First-principles data

Task: estimate the HSE06 on r2SCAN+rVV10 geometries result for a polar o-phase (Pca21) Hf0.5Zr0.5O2 (100) film with 6 layers of metal ions and vacuum on both sides (polar axis along c, alternating Hf/Zr layers, 1 extra O per 26 Å² on each face, bound as peroxide) (remark: not checked against measurements; the k-mesh can miss a band edge).
Answer: bulk-based EA of the positively polarized surface 2.79 eV and electron affinity of the P− face measured from the bulk EC 2.98 eV

Task: estimate the one-shot HSE06 on r2SCAN+rVV10 orbitals and geometries result for a polar o-phase (Pca21) HfO2 (111) film with 2 layers of metal ions and vacuum on both sides (c as polar axis, F⁻ bound to the positive polar surface and F on O sites of the negative one, areal density 1 per 45 Å² each) (remark: not checked against measurements; the k-mesh can miss a band edge).
Answer: bulk-based EA of the positively polarized surface 2.47 eV and electron affinity of the P− face measured from the bulk EC 1.84 eV

Q: What does r2SCAN+rVV10 give for a freestanding ZrO2 membrane with (-111) faces and 5 cation layers, derived from the monoclinic P21/c polymorph (6 H2O adsorbed on each surface per 44 Å² cell) (remark: not checked against measurements; some molecules are loosely bound and turn easily; sensitive to the arrangement of H; the k-mesh can miss a band edge)?
A: The EA (bulk band edge, mean of both faces) is 2.15 eV.